Computed values

At the the study of a defect (r²SCAN+rVV10, against HSE06's band edges) level, Sb_S in cinnabar (HgS) (P3₂21) shows an energy of formation of the defect with the Fermi energy at the gap centre, in the growth limit that favours it of 1.08 eV.